First-principles data

HSE06 run on Pd7Ca (Fm-3m, #225) (remark: without LO-TO splitting) finished: highest Γ-point phonon frequency = 252 cm⁻¹
r2SCAN run on CuPtTi (P4/nmm, #129) (remark: without LO-TO splitting) finished: highest Γ-point phonon frequency = 286 cm⁻¹